Computed values

At the r2SCAN+rVV10 level, non-defect Zn-O bond near the interface of a-InGaZn4O7 covered by a-HfO2 (0.2 Å into the amorphous HfO2 from interface 1, total charge 0, reaction: among the atoms of Zn-O + HF, a step that breaks Zn-O, Zn-O, Hf-O, Hf-F, Hf-O, Hf-O, Hf-F, Hf-O and O-H and forms Ga-O, Hf-O, Hf-O, Hf-O, Hf-F, Hf-F and O-H) (remark: one path at one site in one model; not checked against measurements) shows an initial-state energy relative to the isolated neutral site and gas-phase HF of -1.44 eV and a final-state energy relative to the isolated neutral site and gas-phase HF of -1.03 eV.

At the HISS level, a regular Si-O bond near the interface of orthorhombic Hf0.5Zr0.5O2(100) on amorphous SiO2 (0.6 Å into the amorphous SiO2 from interface 1, total charge 0, reaction: among the atoms of Si-O + HF, a step that breaks Hf-O, Hf-O, Si-O, Si-F and O-H and forms Hf-O, Hf-O, Si-F, Si-O and O-H) (remark: one path at one site in one model; may include a change elsewhere in the stack; not checked against measurements) shows an initial-state energy relative to the isolated neutral site and gas-phase HF of -1.02 eV and a final-state energy relative to the isolated neutral site and gas-phase HF of 1.06 eV.

At the HSE06 level, oxygen vacancy near the a-SiO2/a-InGaZnO4 interface (model 2) (5.4 Å into the amorphous SiO2 from interface 1, total charge 0, reaction: Si-Si + HF → Si-F + H-Si) (remark: one path at one site in one model; not checked against measurements) shows an initial-state energy relative to the isolated neutral site and gas-phase HF of -0.29 eV, a transition-state energy relative to the isolated neutral site and gas-phase HF of 1.80 eV and a final-state energy relative to the isolated neutral site and gas-phase HF of -1.02 eV.

According to RPBE, non-defect Hf-O bond near the interface of a-SiO2 covered by a-HfO2 (2.1 Å into the amorphous HfO2 from interface 1, total charge 0, reaction: Hf-O + HF → Hf-F + H-O) (remark: one path at one site in one model; not checked against measurements) has an initial-state energy relative to the isolated neutral site and gas-phase HF of 0.63 eV, a transition-state energy relative to the isolated neutral site and gas-phase HF of 1.86 eV and a final-state energy relative to the isolated neutral site and gas-phase HF of 1.85 eV.

According to RPBE, non-defect Al-O bond near the interface of a-InGaZnO4 covered by a-Al2O3 (0.3 Å into the amorphous InGaZnO4 from interface 1, total charge 0, reaction: among the atoms of Al-O + HF, a step that breaks In-O, In-O, In-O, In-O, In-O, O-Al and O-H and forms In-F, In-O, In-O, In-O, In-O, O-Al and O-H) (remark: one path at one site in one model; may include a change elsewhere in the stack; not checked against measurements) has an initial-state energy relative to the isolated neutral site and gas-phase HF of 0.06 eV and a final-state energy relative to the isolated neutral site and gas-phase HF of 0.31 eV.

According to RPBE, non-defect In-O bond near the interface of a-In3GaZn2O8 covered by a-Al2O3 (1.7 Å into the amorphous In3GaZn2O8 from interface 1, total charge 0, reaction: among the atoms of In-O + HF, a step that breaks In-O, Zn-O, O-Al and O-H and forms Ga-F, In-O, In-O and O-H) (remark: one path at one site in one model; not checked against measurements) has an initial-state energy relative to the isolated neutral site and gas-phase HF of 0.55 eV and a final-state energy relative to the isolated neutral site and gas-phase HF of -0.12 eV.

At the HISS level, a regular Si-O bond near the interface of SiO2 on the polar faces of GaN (1.3 Å into the amorphous SiO2 from interface 1, the Ga face, (0001), of GaN against SiO2, total charge 0, reaction: Si-O + HF → Si-F + H-O) (remark: one path at one site in one model; not checked against measurements) shows an initial-state energy relative to the isolated neutral site and gas-phase HF of -0.58 eV, a transition-state energy relative to the isolated neutral site and gas-phase HF of 1.37 eV and a final-state energy relative to the isolated neutral site and gas-phase HF of -1.01 eV.

At the r2SCAN+rVV10 level, a regular Si-N bond near the interface of Si3N4 on the polar faces of GaN (1.1 Å into the amorphous Si3N4 from interface 2, the N face, (000-1), of GaN against Si3N4, total charge 0, reaction: Si-N + HF → Si-F + H-N) (remark: one path at one site in one model; the bonds that change differ from those named; may include a change elsewhere in the stack; not checked against measurements) shows an initial-state energy relative to the isolated neutral site and gas-phase HF of -0.74 eV, a transition-state energy relative to the isolated neutral site and gas-phase HF of 2.19 eV and a final-state energy relative to the isolated neutral site and gas-phase HF of -1.01 eV.